compound & symmetry & functional & result \\
\hline
Mo3V3Si2 & #25 & r2SCAN & shear modulus 139 GPa; Young's modulus 348 GPa; Poisson ratio 0.26; density 7.54 g/cm³; hydrostatic bulk modulus 239 GPa; universal anisotropy index 0.08 \\
SnNiCu2O4 & #10 & r2SCAN+U & elastic constant (C44) 24.2 GPa; elastic constant (C55) 25.2 GPa; elastic constant (C66) 63.8 GPa; elastic constant (C15) 2.0 GPa; elastic constant (C25) -1.2 GPa; elastic constant (C35) -2.9 GPa \\